| Crystal | Space group | Functional | Result |
|---|---|---|---|
| Ce3HfK3S8 | R-3m, no. 166 | DFT-HSE06 | computed least direct gap 2.69 eV |
| Br4CoKNa | P21/m, no. 11 | r2SCAN+U+rVV10 shifted to the HSE06 gap | onset of direct absorption at 1 per μm 4.33 eV; computed onset above band gap 0.08 eV; onset of direct absorption at 10 per μm 4.54 eV; direct absorption at 589 nm 0.00 per μm; efficiency of an ideal solar cell 0.5 μm thick by direct absorption 0.0 % |
| Al2HfNi4Ti | P4/mmm, no. 123 | DFT-r2SCAN | shear modulus 68.0 GPa; Young's modulus 181 GPa; Poisson ratio 0.33; density 8.13 g/cm³; hydrostatic bulk modulus 177 GPa; universal anisotropy index 0.46 |
| Br4NaPu | C2/m, no. 12 | r2SCAN+rVV10 | electron density of states mass 26 m_e; effective density of conduction states at 300 K 3.3e+21 per cm³; distance to the next conduction band of its spin 0.21 eV; hole density of states mass 28 m_e; effective density of valence states at 300 K 3.8e+21 per cm³; distance to the next valence band of its spin 0.10 eV |